Computed values

We ran SevenNet-0 (machine-learned potential) on SrGeH$_6$ in Fm$\bar{3}$m and found that its aggregate compressional wave velocity V$_P$ is 3.540 km/s, its aggregate shear-wave velocity V$_S$ is 1.817 km/s and its Debye temperature Θ$_D$ from the average sound velocity is 234.9 K. When Ir$_7$Sn in Fm$\bar{3}$m is calculated with r2SCAN, the aggregate compressional wave velocity V$_P$ is 5.335 km/s, the aggregate shear-wave velocity V$_S$ is 3.038 km/s and the Debye temperature Θ$_D$ from the average sound velocity is 408.9 K. We ran PET-OMat-S (machine-learned potential) on TaRhNi$_4$ in F$\bar{4}$3m and found that its aggregate compressional wave velocity V$_P$ is 5.723 km/s, its aggregate shear-wave velocity V$_S$ is 3.086 km/s and its Debye temperature Θ$_D$ from the average sound velocity is 445.3 K. We ran MACE-MPA-0 (machine-learned potential) on V6PdPt in Pm-3 and found that its aggregate compressional wave velocity V$_P$ is 5.524 km/s, its aggregate shear-wave velocity V$_S$ is 2.864 km/s and its Debye temperature Θ$_D$ from the average sound velocity is 397.4 K. When TaMo in Fd$\bar{3}$m is calculated with EAM (force field), the aggregate compressional wave velocity V$_P$ is 5.065 km/s, the aggregate shear-wave velocity V$_S$ is 2.608 km/s and the Debye temperature Θ$_D$ from the average sound velocity is 340.7 K. When Au$_6$BBi$_2$ in Fm$\bar{3}$m is calculated with PBEsol, the aggregate compressional wave velocity V$_P$ is 2.986 km/s, the aggregate shear-wave velocity V$_S$ is 0.749 km/s and the Debye temperature Θ$_D$ from the average sound velocity is 96.02 K. We ran MACE-MPA-0 (machine-learned potential) on LiLuNiSi in F-43m and found that its aggregate compressional wave velocity V$_P$ is 5.295 km/s, its aggregate shear-wave velocity V$_S$ is 3.055 km/s and its Debye temperature Θ$_D$ from the average sound velocity is 413.9 K. We ran SevenNet-0 (machine-learned potential) on Zr$_2$Co$_6$B in Fm$\bar{3}$m and found that its aggregate compressional wave velocity V$_P$ is 5.134 km/s, its aggregate shear-wave velocity V$_S$ is 2.027 km/s and its Debye temperature Θ$_D$ from the average sound velocity is 295.7 K. When Mg$_2$Y$_6$N in Fm$\bar{3}$m is calculated with PET-MAD-S 1.6 (machine-learned potential), the aggregate compressional wave velocity V$_P$ is 4.713 km/s, the aggregate shear-wave velocity V$_S$ is 2.561 km/s and the Debye temperature Θ$_D$ from the average sound velocity is 285.4 K. When MoPt$_{12}$ in Im$\bar{3}$ is calculated with PET-OMat-S (machine-learned potential), the aggregate compressional wave velocity V$_P$ is 3.881 km/s, the aggregate shear-wave velocity V$_S$ is 1.619 km/s and the Debye temperature Θ$_D$ from the average sound velocity is 215.8 K. When TiTaMo$_4$ in F$\bar{4}$3m is calculated with SevenNet-0 (machine-learned potential), the aggregate compressional wave velocity V$_P$ is 4.771 km/s, the aggregate shear-wave velocity V$_S$ is 1.622 km/s and the Debye temperature Θ$_D$ from the average sound velocity is 212.6 K. We ran PBEsol on MnFe4Pt3Pd4 in Pmmm (remark: not the ground state; doubtful: it relaxed to a cell whose proportions differ from the given one's by over 8%) and found that its aggregate compressional wave velocity V$_P$ is 4.840 km/s, its aggregate shear-wave velocity V$_S$ is 2.494 km/s and its Debye temperature Θ$_D$ from the average sound velocity is 347.4 K. We ran PBEsol on Mg$_2$ZnGeO$_4$ in C2/m and found that its aggregate compressional wave velocity V$_P$ is 7.002 km/s, its aggregate shear-wave velocity V$_S$ is 3.742 km/s and its Debye temperature Θ$_D$ from the average sound velocity is 569.6 K. When MoPt$_3$ in Pmmm is calculated with PBEsol, the aggregate compressional wave velocity V$_P$ is 5.075 km/s, the aggregate shear-wave velocity V$_S$ is 2.738 km/s and the Debye temperature Θ$_D$ from the average sound velocity is 369.5 K. We ran r2SCAN on Fe$_3$Ir in P4/mmm and found that its aggregate compressional wave velocity V$_P$ is 5.514 km/s, its aggregate shear-wave velocity V$_S$ is 2.976 km/s and its Debye temperature Θ$_D$ from the average sound velocity is 423.4 K. When W4NiGaS8 in F-43m is calculated with MACE-MPA-0 (machine-learned potential), the aggregate compressional wave velocity V$_P$ is 5.560 km/s, the aggregate shear-wave velocity V$_S$ is 2.867 km/s and the Debye temperature Θ$_D$ from the average sound velocity is 368.9 K. When WAu7 in Fm-3m is calculated with r2SCAN, the aggregate compressional wave velocity V$_P$ is 3.263 km/s, the aggregate shear-wave velocity V$_S$ is 0.999 km/s and the Debye temperature Θ$_D$ from the average sound velocity is 130.9 K. We ran PBEsol on MgNbFe$_2$ in Fm$\bar{3}$m (remark: doubtful: the cell is unstable against strain in DFT) and found that its aggregate compressional wave velocity V$_P$ is 6.369 km/s, its aggregate shear-wave velocity V$_S$ is 3.489 km/s and its Debye temperature Θ$_D$ from the average sound velocity is 489.9 K. We ran r2SCAN on InAl$_5$NAs$_5$ in Pmm2 and found that its aggregate compressional wave velocity V$_P$ is 5.906 km/s, its aggregate shear-wave velocity V$_S$ is 3.328 km/s and its Debye temperature Θ$_D$ from the average sound velocity is 398.4 K. When MgSr in Pm$\bar{3}$m is calculated with MACE-MPA-0 (machine-learned potential), the aggregate compressional wave velocity V$_P$ is 3.899 km/s, the aggregate shear-wave velocity V$_S$ is 2.341 km/s and the Debye temperature Θ$_D$ from the average sound velocity is 232.1 K. We ran PET-OMat-S (machine-learned potential) on Na$_3$CaYS$_4$ in P$\bar{4}$3m and found that its aggregate compressional wave velocity V$_P$ is 5.116 km/s, its aggregate shear-wave velocity V$_S$ is 2.549 km/s and its Debye temperature Θ$_D$ from the average sound velocity is 282.0 K. We ran PBEsol on ScAg2BiS4 in P2/m and found that its aggregate compressional wave velocity V$_P$ is 4.082 km/s, its aggregate shear-wave velocity V$_S$ is 1.746 km/s and its Debye temperature Θ$_D$ from the average sound velocity is 216.6 K. When Fe3Rh in Fm-3m is calculated with SevenNet-l3i5 (machine-learned potential), the aggregate compressional wave velocity V$_P$ is 4.960 km/s, the aggregate shear-wave velocity V$_S$ is 1.493 km/s and the Debye temperature Θ$_D$ from the average sound velocity is 216.5 K. We ran PBEsol on Mo$_3$Co$_3$Ni$_2$ in Pmm2 (on the lattice of Mo3Co3Pt2) and found that its aggregate compressional wave velocity V$_P$ is 5.050 km/s, its aggregate shear-wave velocity V$_S$ is 2.535 km/s and its Debye temperature Θ$_D$ from the average sound velocity is 354.1 K. When RbNa$_2$Bi in Fm$\bar{3}$m is calculated with MACE-MPA-0 (machine-learned potential), the aggregate compressional wave velocity V$_P$ is 2.365 km/s, the aggregate shear-wave velocity V$_S$ is 1.347 km/s and the Debye temperature Θ$_D$ from the average sound velocity is 138.4 K. We ran r2SCAN on Mg$_3$Y$_4$Fe$_2$ in P2/m and found that its aggregate compressional wave velocity V$_P$ is 4.372 km/s, its aggregate shear-wave velocity V$_S$ is 2.437 km/s and its Debye temperature Θ$_D$ from the average sound velocity is 277.1 K. We ran PET-MAD-S 1.6 (machine-learned potential) on Lu$_2$SbTe in Fd$\bar{3}$m and found that its aggregate compressional wave velocity V$_P$ is 3.564 km/s, its aggregate shear-wave velocity V$_S$ is 2.009 km/s and its Debye temperature Θ$_D$ from the average sound velocity is 221.0 K. When Lu$_2$Si$_2$O$_7$ in Fd$\bar{3}$m is calculated with MACE-MPA-0 (machine-learned potential), the aggregate compressional wave velocity V$_P$ is 6.967 km/s, the aggregate shear-wave velocity V$_S$ is 3.893 km/s and the Debye temperature Θ$_D$ from the average sound velocity is 601.0 K. We ran PBEsol on Ir$_7$Cd in Fm$\bar{3}$m (on the lattice of Ir7Ga) and found that its aggregate compressional wave velocity V$_P$ is 5.491 km/s, its aggregate shear-wave velocity V$_S$ is 3.003 km/s and its Debye temperature Θ$_D$ from the average sound velocity is 413.4 K. When VWMnGe in F$\bar{4}$3m is calculated with MACE-MPA-0 (machine-learned potential) (remark: not the ground state), the aggregate compressional wave velocity V$_P$ is 4.164 km/s, the aggregate shear-wave velocity V$_S$ is 1.653 km/s and the Debye temperature Θ$_D$ from the average sound velocity is 232.9 K. We ran PBEsol on Fe$_{14}$AlGa in Cmmm and found that its aggregate compressional wave velocity V$_P$ is 6.096 km/s, its aggregate shear-wave velocity V$_S$ is 3.304 km/s and its Debye temperature Θ$_D$ from the average sound velocity is 491.2 K. When MgZrPdCd in F$\bar{4}$3m is calculated with PET-OMat-S (machine-learned potential), the aggregate compressional wave velocity V$_P$ is 4.340 km/s, the aggregate shear-wave velocity V$_S$ is 2.072 km/s and the Debye temperature Θ$_D$ from the average sound velocity is 259.2 K.